| formula | space group | case | method | remark | highest phonon wavenumber at q = 0 (without LO–TO splitting) [cm-1] |
|---|---|---|---|---|---|
| Ta5Cr | C2/m | - | PBEsol | without LO-TO splitting | 231 |
| TlHSe | I4mm, #107 | - | vdW-DF2 | without LO-TO splitting | 2164 |
| bismuthinite (Bi2S3) | Pnma, #62 | under uniaxial strain of -1.6% in the [001] direction | r2SCAN+D3(BJ) | without LO-TO splitting | 306 |
| La6IrO12 | R-3, #148 | - | r2SCAN | without LO-TO splitting | 674 |